DFT results

formula	space group	lab value	functional	ΔEf [eV/atom]
Tl5Te2Cl	I4/mcm	formation enthalpy -377.1 kJ/mol, or -0.4885 eV/atom (298 K, EMF)	r²SCAN+rVV10	-0.55
RbFeCl3	C2/c	-	r²SCAN+U+rVV10	-1.68
tin(II) bromide (SnBr2)	P21/m	SnBr2 (Pnma): formation enthalpy -259 kJ/mol	r²SCAN+rVV10	-0.79
Ni9O8F2	C2/m	-	r²SCAN+U	-1.37
CaNaP	P-62m	-	DFT (r2SCAN)	-0.97
V2PO4F	Cc	-	DFT (r2SCAN)	-2.32
Ga5P6H3	P1	-	DFT (r2SCAN)	-0.33
LaPTe	P21/m	-	DFT (r2SCAN)	-1.46
IrCsCl5	P2/c	-	r²SCAN+rVV10	-1.20
polonium dioxide (PoO2)	P-3m1	PoO2 (Fm-3m): formation enthalpy -60 kcal/mol, or -0.867 eV/atom (298 K)	r²SCAN+D4	-0.78
InPb2SbO6	R3	-	r²SCAN+rVV10	-1.58
CaNi2Zn3	P6/mmm	-	DFT (r2SCAN)	-0.31
LiMnSi	P4/nmm	-	DFT (r2SCAN)	-0.19
hydrogen silsesquioxane (H2Si2O3)	I213	-	DFT (PBE)	-1.77
CaMoN2	I-42d	-	DFT (PBE)	-0.54
GaCsO2	Cmce	-	DFT (r2SCAN)	-2.00